Simulation summary

MoFe3Co (space group Cm) | DFT (PBEsol) | mean distance from Fe to its 14 nearest neighbours: 2.642 Å
Hf2Sn (space group I4/mmm) | DFT (PBEsol) | density of states within about 0.4 eV of the Fermi level: 0.635 states/eV per atom
NiPtCu6 (space group P4/nmm), SL with (m, n) = (2, 2) | BLYP | density of states within about 0.4 eV of the Fermi level: 0.386 states/eV per atom
Sc2C3N6 (space group C2/m) | HSE06 hybrid DFT | computed band gap: 2.92 eV